DFT results

| Compound | Space group | Case | Functional | Remark | Overall reaction energy per atom removed [eV] |
|---|---|---|---|---|---|
| AlF$_{3}$ (bulk) | R-3c | etch reaction AlF3(s) + CH3COOH(g) → AlF2(CH3COO)(g) + HF(g) | RPBE//r2SCAN+rVV10 | only r2SCAN+rVV10 has a lab check's verdict | 1.50 |
| MnCl$_{2}$ (bulk) | R-3m | etch reaction MnCl2(s) + 2 N2H4(g) → MnCl2(N2H4)2(g) | HSE06-D3(BJ)//r2SCAN+rVV10 | only r2SCAN+rVV10 has a lab check's verdict | 0.14 |
| GaF3(01-12) at its sixfold site | - | reaction Ga* + 3 F* + Ga(NMe2)3(g) → Ga vacancy + GaF2(NMe2)(g) + GaF(NMe2)2(g) at a top Ga atom (originally bonded to 6 F), 2.01 nm² cell | rev-vdW-DF2//r2SCAN+rVV10 | r2SCAN+rVV10 missed its lab check on which materials etch | 3.12 |
| β-ZrF$_{4}$(100) plus one ZrF$_{4}$ formula unit | - | reaction Zr* + 4 F* + en(g) → ZrF4(en)(g) (en = ethylenediamine) at the added Zr atom (originally bonded to 6 F), 1.54 nm² surface cell | HSE06-D3(BJ)//r2SCAN+rVV10 | not checked against measurements | -0.13 |
| fluorinated m-HfO$_{2}$($\bar{1}$11) with 18.3 F/nm² | - | reaction Hf* + 4 F* + 2 CH3CN(g) → Hf vacancy + HfF4(CH3CN)2(g) at a top Hf atom (originally bonded to 6 F; already out on the surface, 6.3 Å from its lattice site), restructured surface, 1.31 nm² supercell | HSE06-D3(BJ)//r2SCAN+rVV10 | not checked against measurements; the surface has many rebuilt forms, and lower ones may exist; the surface is metastable, as it has a lower form | 1.21 |
| SnF$_{4}$(001) facet | - | reaction Sn* + 4 F* + CO(g) → Sn vacancy + SnF4(CO)(g) at a top Sn atom (originally bonded to 6 F), 1.65 nm² surface cell | HSE06-D3(BJ)//r2SCAN+rVV10 | not checked against measurements | 3.76 |